{"formula": "In-Ga-O in the amorphous phase (In:Ga at. ratio 1:5)", "case": "Ga atom (bonded to 4 O; 2.74 Å from the defect) at interstitial H (charge -1; as a hydroxyl; nearest metals Ga at 2.4 Å, In at 2.6 Å, Ga at 2.7 Å, Ga at 2.9 Å and Ga at 2.9 Å)", "xc": "LAK on r²SCAN geometries", "remark": "such values missed their lab check; a learned potential made the glass; metals trap two of the electrons, and in HSE06 such forms are almost never as stable as charge +1", "quadrupole coupling C_Q of ⁷¹Ga [MHz]": -13.8}
{"formula": "Ga-Zn-O in the amorphous phase (Ga:Zn at. ratio 5:1)", "case": "Ga atom (bonded to 4 O at 1.79 to 1.89 Å) (the higher in coupling of 2 such), quenched structure 3, no defects", "xc": "LAK on r²SCAN geometries", "remark": "such values missed their lab check; a learned potential made the glass", "quadrupole coupling C_Q of ⁷¹Ga [MHz]": -20.4}
{"formula": "Ga-Zn-O in the amorphous phase (Ga:Zn at. ratio 1:5)", "case": "Ga atom (bonded to 4 O; to 5 O without the defect; 2.38 Å from the defect) at an O vacancy (charge +2; the missing O was bonded to 1 Ga and 2 Zn; nearest metals Ga at 2.4 Å, Zn at 2.7 Å, Zn at 2.7 Å, Zn at 2.7 Å and Zn at 2.8 Å)", "xc": "r2SCAN", "remark": "such values missed their lab check; a learned potential made the glass", "quadrupole coupling C_Q of ⁷¹Ga [MHz]": 19.5, "field-gradient asymmetry η": 0.38}
{"formula": "a-In–Ga–Zn–O with cation ratio In:Ga:Zn = 1:1:2", "case": "Ga atom (bonded to 4 O; 3.98 Å from the defect) at interstitial H (charge +1; as a hydroxyl; nearest metals In at 2.7 Å, In at 2.8 Å, Zn at 2.9 Å, Zn at 2.9 Å and Ga at 3.1 Å)", "xc": "LAK on r²SCAN geometries", "remark": "such values missed their lab check; a learned potential made the glass", "quadrupole coupling C_Q of ⁷¹Ga [MHz]": -12.3}
{"formula": "amorphous Ga₂O₃ (a-Ga₂O₃)", "case": "Ga atom (with a share of the trapped electrons; neighbours O at 1.88, 1.88 and 1.97 Å; nearest metal Ga at 2.45 Å; 3.74 Å from the defect) at interstitial H (charge -1; as a hydroxyl; nearest metals Ga at 2.3 Å, Ga at 2.5 Å, Ga at 2.7 Å, Ga at 2.8 Å and Ga at 3.0 Å)", "xc": "r2SCAN", "remark": "such values missed their lab check; a learned potential made the glass; metals trap two of the electrons; includes a lasting rearrangement of the glass", "quadrupole coupling C_Q of ⁷¹Ga [MHz]": 24.7, "field-gradient asymmetry η": 0.53}
{"formula": "Ga-Zn-O in the amorphous phase (Ga:Zn at. ratio 2:1)", "case": "Ga atom (bonded to 4 O at 1.81 to 1.88 Å) (the lower in coupling of 2 such), quenched structure 5, no defects", "xc": "r²SCAN with semicore states", "remark": "such values missed their lab check; a learned potential made the glass", "quadrupole coupling C_Q of ⁷¹Ga [MHz]": 10.9}
{"formula": "a-In–Ga–Zn–O with cation ratio In:Ga:Zn = 1:3:6", "case": "Ga atom (neighbours O at 1.82, 1.82 and 1.88 Å; H at 1.62 Å; nearest metal Zn at 2.85 Å; 1.62 Å from the defect) at an O vacancy holding one H (charge +1; as H on metal; the missing O was bonded to 1 Ga and 3 Zn; nearest metals Ga at 1.7 Å, Zn at 2.0 Å, Zn at 2.1 Å, Zn at 2.6 Å and Zn at 3.4 Å)", "xc": "r2SCAN", "remark": "such values missed their lab check; a learned potential made the glass", "quadrupole coupling C_Q of ⁷¹Ga [MHz]": 10.2, "field-gradient asymmetry η": 0.25}
{"formula": "a-In–Ga–Zn–O with cation ratio In:Ga:Zn = 1:2:1", "case": "Ga atom (bonded to 4 O; 3.44 Å from the defect) at an O vacancy holding one H (charge -1; as H on metal; the missing O was bonded to 1 In and 2 Ga; nearest metals Ga at 1.7 Å, Ga at 2.1 Å, Ga at 2.5 Å, In at 3.2 Å and In at 3.4 Å)", "xc": "r2SCAN", "remark": "such values missed their lab check; a learned potential made the glass; metals trap two of the electrons, and in HSE06 such forms are almost never as stable as charge +1; includes a lasting rearrangement of the glass", "quadrupole coupling C_Q of ⁷¹Ga [MHz]": -16.9, "field-gradient asymmetry η": 0.17}
{"formula": "a-In–Ga–Zn–O with cation ratio In:Ga:Zn = 3:1:1", "case": "Ga atom (bonded to 5 O at 1.89 to 2.07 Å), quenched structure 7, no defects", "xc": "r²SCAN with semicore states", "remark": "such values missed their lab check; a learned potential made the glass", "quadrupole coupling C_Q of ⁷¹Ga [MHz]": -16.4}
{"formula": "Ga-Zn-O in the amorphous phase (Ga:Zn at. ratio 1:1)", "case": "Ga atom (bonded to 5 O; 3.33 Å from the defect) at an O vacancy (charge 0; the missing O was bonded to 2 Ga and 1 Zn; nearest metals Ga at 1.4 Å, Zn at 1.8 Å, Ga at 2.0 Å, Zn at 3.1 Å and Zn at 3.2 Å)", "xc": "HSE06 on r²SCAN geometries", "remark": "such values missed their lab check; a learned potential made the glass", "quadrupole coupling C_Q of ⁷¹Ga [MHz]": -22.7}
{"formula": "amorphous InGaZnO₄ (a-InGaZnO₄)", "case": "Ga atom (bonded to 5 O; 3.53 Å from the defect) at an O vacancy with one H 4.1 Å away (charge -1; as H on metal; the missing O was bonded to 2 Ga and 1 Zn; the metals nearest to the vacant site are In at 2.0 Å, In at 2.1 Å, In at 2.4 Å, Ga at 2.8 Å and Ga at 3.5 Å)", "xc": "r2SCAN", "remark": "such values missed their lab check; a learned potential made the glass; it may ionize in a larger cell; metals trap two of the electrons, and in HSE06 such forms are almost never as stable as charge +1", "quadrupole coupling C_Q of ⁷¹Ga [MHz]": 29.8, "field-gradient asymmetry η": 0.30}
{"formula": "a-In–Ga–Zn–O with cation ratio In:Ga:Zn = 1:4:1", "case": "Ga atom (bonded to 4 O; to 5 O without the defect; 2.31 Å from the defect) at an O vacancy with one H 3.1 Å away (charge -1; as H on metal; the missing O was bonded to 3 Ga; the metals nearest to the vacant site are Ga at 1.6 Å, Ga at 2.3 Å, Ga at 2.6 Å, Ga at 3.0 Å and Zn at 3.2 Å)", "xc": "LAK on r²SCAN geometries", "remark": "such values missed their lab check; a learned potential made the glass; it may ionize in a larger cell; metals trap two of the electrons, and in HSE06 such forms are almost never as stable as charge +1; includes a lasting rearrangement of the glass", "quadrupole coupling C_Q of ⁷¹Ga [MHz]": 22.0}
{"formula": "a-In–Ga–Zn–O with cation ratio In:Ga:Zn = 2:1:1", "case": "Ga atom (bonded to 4 O at 1.81 to 1.89 Å), quenched structure 8, no defects", "xc": "r²SCAN with semicore states", "remark": "such values missed their lab check; a learned potential made the glass", "quadrupole coupling C_Q of ⁷¹Ga [MHz]": -28.0}
{"formula": "In-Ga-O in the amorphous phase (In:Ga at. ratio 2:1)", "case": "Ga atom (bonded to 5 O; 2.40 Å from the defect) at interstitial H (charge -1; as a hydroxyl; nearest metals Ga at 2.4 Å, In at 2.6 Å, Ga at 2.8 Å, In at 3.0 Å and In at 3.1 Å)", "xc": "LAK on r²SCAN geometries", "remark": "such values missed their lab check; a learned potential made the glass; metals trap two of the electrons, and in HSE06 such forms are almost never as stable as charge +1", "quadrupole coupling C_Q of ⁷¹Ga [MHz]": -15.4}
{"formula": "In-Ga-O in the amorphous phase (In:Ga at. ratio 1:2)", "case": "Ga atom (bonded to 5 O; 2.91 Å from the defect) at an O vacancy holding two H (charge +2; as one H on metal and a hydroxyl; the missing O was bonded to 2 In and 1 Ga; nearest metals Ga at 1.9 Å, In at 2.3 Å, In at 2.4 Å, In at 3.4 Å and Ga at 3.5 Å)", "xc": "LAK on r²SCAN geometries", "remark": "such values missed their lab check; a learned potential made the glass; includes a lasting rearrangement of the glass; the sign means little, as η is near 1", "quadrupole coupling C_Q of ⁷¹Ga [MHz]": 19.6}
{"formula": "In-Ga-O in the amorphous phase (In:Ga at. ratio 1:1)", "case": "Ga atom (bonded to 4 O at 1.84 to 1.89 Å), quenched structure 7, no defects", "xc": "r²SCAN with semicore states", "remark": "such values missed their lab check; a learned potential made the glass", "quadrupole coupling C_Q of ⁷¹Ga [MHz]": 17.0}
{"formula": "a-In–Ga–Zn–O with cation ratio In:Ga:Zn = 2:1:2", "case": "Ga atom (bonded to 5 O at 1.87 to 2.01 Å), quenched structure 7, no defects", "xc": "r²SCAN with semicore states", "remark": "such values missed their lab check; a learned potential made the glass", "quadrupole coupling C_Q of ⁷¹Ga [MHz]": 12.5}
{"formula": "a-In–Ga–Zn–O with cation ratio In:Ga:Zn = 2:3:1", "case": "Ga atom (bonded to 4 O; 3.95 Å from the defect) at an O vacancy (charge +2; the missing O was bonded to 2 Ga and 1 Zn; nearest metals Ga at 2.0 Å, Zn at 2.1 Å, Zn at 2.7 Å, Ga at 3.2 Å and Ga at 3.2 Å)", "xc": "LAK on r²SCAN geometries", "remark": "such values missed their lab check; a learned potential made the glass; includes a lasting rearrangement of the glass", "quadrupole coupling C_Q of ⁷¹Ga [MHz]": -17.0}
{"formula": "a-In–Ga–Zn–O with cation ratio In:Ga:Zn = 2:1:3", "case": "Ga atom (bonded to 4 O; 2.67 Å from the defect) at interstitial H (charge -1; as a hydroxyl; nearest metals Zn at 2.5 Å, Zn at 2.5 Å, In at 2.7 Å, Ga at 2.7 Å and Zn at 3.2 Å)", "xc": "LAK on r²SCAN geometries", "remark": "such values missed their lab check; a learned potential made the glass; it may ionize in a larger cell; metals trap two of the electrons, and in HSE06 such forms are almost never as stable as charge +1", "quadrupole coupling C_Q of ⁷¹Ga [MHz]": -23.8}
{"formula": "a-In–Ga–Zn–O with cation ratio In:Ga:Zn = 3:2:1", "case": "Ga atom (neighbours O at 1.88, 1.89, 1.90, 2.04 and 2.09 Å; nearest metal In at 3.13 Å; 2.39 Å from the defect) at interstitial H (charge +1; as a hydroxyl; nearest metals Zn at 2.3 Å, Ga at 2.4 Å, In at 2.6 Å, Ga at 3.0 Å and In at 3.0 Å)", "xc": "LAK on r²SCAN geometries", "remark": "such values missed their lab check; a learned potential made the glass", "quadrupole coupling C_Q of ⁷¹Ga [MHz]": 18.1, "field-gradient asymmetry η": 0.62}
{"formula": "a-In–Ga–Zn–O with cation ratio In:Ga:Zn = 1:1:4", "case": "Ga atom (neighbours O at 1.83, 1.85 and 1.88 Å; H at 1.63 Å; nearest metal Zn at 2.96 Å; 1.63 Å from the defect) at an O vacancy holding two H (charge +2; as one H on metal and a hydroxyl; the missing O was bonded to 1 In, 1 Ga and 2 Zn; nearest metals Ga at 1.9 Å, Zn at 2.0 Å, In at 2.6 Å, Ga at 3.3 Å and Zn at 3.5 Å)", "xc": "LAK on r²SCAN geometries", "remark": "such values missed their lab check; a learned potential made the glass; the structure isn't a minimum in HSE06; the sign means little, as η is near 1", "quadrupole coupling C_Q of ⁷¹Ga [MHz]": 7.7, "field-gradient asymmetry η": 0.90}
{"formula": "Ga-Zn-O in the amorphous phase (Ga:Zn at. ratio 1:2)", "case": "Ga atom (bonded to 4 O at 1.81 to 1.88 Å) (the higher in coupling of 2 such), quenched structure 6, no defects", "xc": "LAK on r²SCAN geometries", "remark": "such values missed their lab check; a learned potential made the glass", "quadrupole coupling C_Q of ⁷¹Ga [MHz]": 14.9}